{"formula": "tetragonal TiTaO4(110) surface", "sg": "I41md, #109", "case": "4.7 Å thin film", "xc": "PW91", "net magnetization [μB/atom]": 0.17}
{"formula": "B1 LiCl(110) surface", "case": "3.6 Å thin film", "xc": "optB88-vdW", "IP [eV]": 7.04}